DFT results

ZrAgZn(10-12) surface (space group P6_3/mmc) | r²SCAN | surface energy per unit area: 1.45 J/m²
MnPd3Cu4(110) surface (space group Im-3m) | r²SCAN | surface energy per unit area: 1.57 J/m²
ThPdSi (space group P63mc), (20-23) surface | GGA-PBEsol | surface energy per unit area: 1.62 J/m²
Lu4AlN3(10-10) surface (space group P6_3/mmc) | r2SCAN+rVV10 | surface energy per unit area: 1.65 J/m²